Computed values

Q: What does r2SCAN meta-GGA give for Sc3Te2S2 in C2/m?
A: The imaginary part of the interband dielectric function at 0.5 eV is 11, the imaginary part of the interband dielectric function at 0.75 eV is 5.0, the imaginary part of the interband dielectric function at 1 eV is 3.8, the imaginary part of the interband dielectric function at 1.25 eV is 4.2, the imaginary part of the interband dielectric function at 1.5 eV is 3.3 and the imaginary part of the interband dielectric function at 2 eV is 6.4.

Q: What does r2SCAN+rVV10 give for La₃SiSb in Cmmm, #65?
A: The imaginary part of the interband dielectric function at 0.5 eV is 43, the imaginary part of the interband dielectric function at 0.75 eV is 24, the imaginary part of the interband dielectric function at 1 eV is 20, the imaginary part of the interband dielectric function at 1.25 eV is 17, the imaginary part of the interband dielectric function at 1.5 eV is 16 and the imaginary part of the interband dielectric function at 2 eV is 18.

Task: estimate the r2SCAN meta-GGA result for Ca2RhAgC in P4/mmm.
Answer: imaginary part of the interband dielectric function at 3 eV 9.0 and imaginary part of the interband dielectric function at 5 eV 3.1

Q: What does r2SCAN meta-GGA give for TiWMn2 in Fm-3m?
A: The imaginary part of the interband dielectric function at 0.5 eV is 36, the imaginary part of the interband dielectric function at 0.75 eV is 14, the imaginary part of the interband dielectric function at 1 eV is 13, the imaginary part of the interband dielectric function at 1.25 eV is 24, the imaginary part of the interband dielectric function at 1.5 eV is 35 and the imaginary part of the interband dielectric function at 2 eV is 54.